DFT results

Ta2WMo6 [C2/m], +2% uniaxial strain along [001] | MACE-MPA-0 (machine-learned potential) | strain energy E_s: 6.180 meV/atom | uniaxial stress (tension positive): 6.047 GPa
Al3 Ni1 Y3 Zn2 [P-62m], uniaxial strain ε = -1% along [0001] | vdW-DF2 | electronic density of states near the Fermi level (within about 0.2 eV): 0.692 states/eV per atom | strain energy E_s: 0.280 meV/atom | uniaxial stress (tension positive): -0.433 GPa
MgAgAlTe3 [Cm] | PBEsol | average volume per atom: 31.1 A^3/atom
Si6 V2 W1 [C222] | LDA (remark: doubtful: it includes the strain energy of another functional's geometry) | enthalpy of formation: -0.51 eV atom⁻¹
In5 K7 O16 Sb4 [P2] | r2SCAN (remark: without LO-TO splitting) | highest Γ-point phonon frequency: 646 1/cm
Fe7Sn [I4/mmm] | HSE03 | computed band-gap energy: 0.00 eV
ZrPt6Ag [P4/mmm], +2.4% biaxial strain in the (001) plane | r2SCAN | average volume per atom: 16.3 A^3/atom
Mo1 V4 [R-3m] | HSE06 | electronic density of states near the Fermi level (within about 0.2 eV): 1.013 states/eV per atom
La1 P2 Pt2 Sr1 [P-3m1], +2% equibiaxial strain in (0001) | rSCAN | electronic density of states near the Fermi level (within about 0.2 eV): 0.210 states/eV per atom
In3 Ti4 V1 [I4/mmm], +3% strain along the [100] axis, no transverse cell relaxation | optB86b-vdW | electronic density of states near the Fermi level (within about 0.2 eV): 0.671 states/eV per atom
Ba1 Bi1 Sb1 Zn1 [I4/mmm] | r2SCAN | c33: 51.08 GPa | c44: 21.57 GPa | ν_VRH: 0.256 | longitudinal acoustic velocity (polycrystalline average): 3.132 km s⁻¹ | speed of sound (shear waves, polycrystal): 1.793 km s⁻¹ | θ_D from elastic constants: 187.9 K
BaSrTiRuO6 [F-43m], +4.5% uniaxial strain along [111] | MS-PBEl | net magnetic moment μ: 0.20 μB per atom
Ge2 H6 O2 S1 [Cmcm], uniaxial strain ε = -2.25% along [010] | r2SCAN+D3(BJ) | CBM effective mass: 0.77 m0
Al1 O6 Ru1 Sc2 [R-3] | MACE-MPA-0 (machine-learned potential) | enthalpy of formation: -2.74 eV atom⁻¹
Zr2PtSiGe [I4/m], on the lattice of Ti2PtSiGe | r2SCAN | electronic density of states near the Fermi level (within about 0.4 eV): 0.379 states/eV per atom
Mg2Si [Pnma], +0.8% uniaxial strain along [001] | PET-OMat-S (machine-learned potential) | strain energy E_s: 0.412 meV/atom | uniaxial stress (tension positive): 0.814 GPa
Cu6 Sb1 Sn1 [P-6m2] | HISS | average volume per atom: 14.5 A^3/atom
C4H5BrN2O [P-1], -3% (001) biaxial strain, out-of-plane dimension fixed | r2SCAN+rVV10 | computed band-gap energy: 4.10 eV
Mo6 Nb2 W1 [C2/m] | SevenNet-l3i5 (machine-learned potential) | average volume per atom: 16.4 A^3/atom
Co1 Ni9 Pt2 [P-3m1], -0.5% equibiaxial strain in (0001) | PET-OMat-S (machine-learned potential) | average volume per atom: 11.6 A^3/atom
I5 Rb1 Zn2 [C2] | HSE06 | average nearest-neighbor distance at the 14-coordinate Rb site: 4.472 Å
Cd3 O8 P2 [P-1] | PBEsol | CBM effective mass: 0.39 m0
P2 Ru2 S1 Se1 [P-1], P-1 configuration, 57% heteroatomic pairs | HSE06 | unit-cell parameter a: 5.780 Å | b: 5.864 Å | length of lattice vector c: 11.66 Å | theoretical density: 6.773 g/cm^3 | average nearest-neighbor distance: 2.298 Å
Ge3 Mg2 O6 Zn1 [Pm] | r2SCAN (remark: doubtful: it includes the strain energy of another functional's geometry) | enthalpy of formation: -1.70 eV atom⁻¹